First-principles data

Au2Pb2BiSb (P-4m2) was studied in SCAN (remark: doubtful: it includes the strain energy of another functional's geometry), where its mixing energy relative to AuPbSb and AuPbBi in the F-43m structure equals -2.180 meV atom⁻¹.